DFT results

| formula | system | functional | remark | result |
|---|---|---|---|---|
| the gas-phase dissociation MoBr2(CO)2 → MoBr(CO)2 + Br | - | B2GP-PLYP-D3(BJ)//ωB97X-D3(BJ) | not checked against measurements; a ground state's spin is unsure | bond dissociation energy at 0 K 3.56 eV |
| self-adsorbed atomic Ru on Ru(10-11) | slab area 0.93 × 10⁻¹⁴ cm² per cell | RPBE//rev-vdW-DF2 | not checked against measurements; lies above a mixture of thinner and denser layers in rev-vdW-DF2 | mean formation energy per adsorbate under Ru-rich conditions (μ_Ru of the bulk solid) at 4.3 nm⁻² 0.51 eV; mean formation energy per adsorbate under Ru-rich conditions (μ_Ru of the bulk solid) at 7.6 nm⁻² 0.44 eV; mean formation energy per adsorbate under Ru-rich conditions (μ_Ru of the bulk solid) at 9.7 nm⁻² 0.26 eV; mean formation energy per adsorbate under Ru-rich conditions (μ_Ru of the bulk solid) at 11.9 nm⁻² 0.16 eV |
| first transition state in the aqueous cleavage of the Ge-Cl bond of Ge(OH)3-Cl by water | 3 further explicit waters, in pure water, associative path; at this point: Ge-O forms | ωB97M-V/SMD//B3LYP-D4 | - | Ge(central)–Cl(leaving) Wiberg index 0.79; intrinsic atomic orbital partial charge on the central germanium atom 1.61 e; charge of the departing Cl atom in the intrinsic atomic orbital basis -0.39 e; Ge-O Wiberg bond order (forming bond) 0.13 |
| W(110)/amorphous HfO2/W(110) stack | O atom (bonded to 2 Hf at 2.15 to 2.26 Å and 3 W at 2.20 to 2.58 Å; 1.6 Å into the amorphous HfO2 from the electrode's outer plane) in a stack | r²SCAN | one small model of the interface; the stack has a lower, rebuilt form | q_Bader(O) in the ground state -1.35 e; number of extra electrons on the core-ionised atom in bands within approximately 1 eV of the Fermi level -0.01 |
| SiCl2I2_ad → SiClI2_ad + Cl_ad on IrSi (011) (Si-terminated, axes b < a < c) | - | harmonic transition-state theory on r2SCAN+rVV10//rev-vdW-DF2 | the same calculation in rev-vdW-DF2 missed its lab check on barriers; only an estimate, as no saddle converged | decadic logarithm of the forward rate coefficient in s⁻¹ at 200 °C 4.5; decadic logarithm of the forward rate coefficient in s⁻¹ at 300 °C 6.0; decadic logarithm of the forward rate coefficient in s⁻¹ at 400 °C 7.2; base-10 logarithm of the per-site reverse rate constant in s⁻¹ at 300 °C and unit coverages -11.7; log10 of the reactive sticking coefficient at 300 °C -3.6 |
| amorphous In-Ga-Zn oxide (In:Ga:Zn = 1:4:1) | O atom (bonded to 1 In and 2 Ga; 3.50 Å from the defect) at interstitial H (charge +1; as a hydroxyl; nearest metals Ga at 2.5 Å, Ga at 2.5 Å, Ga at 2.7 Å, Ga at 2.7 Å and Ga at 2.8 Å) | r²SCAN | such values missed their lab check; a learned potential made the glass | ¹⁷O quadrupole coupling C_Q (eQV_zz/h) 4.85 MHz; asymmetry parameter of the nuclear quadrupole interaction 0.56 |
| reaction TaH2Cl3(g) → TaH2Cl2(g) + Cl(g) | - | CCSD(T)//ωB97X-D3(BJ) | not checked against measurements | bond dissociation energy at 0 K 4.14 eV |
| F⁻ production by DEA to gas-phase GeH3F with GeH3 as the neutral fragment | - | r2SCAN-D4//ωB97X-D3(BJ) | not checked against measurements | thermodynamic threshold energy at 0 K 1.97 eV |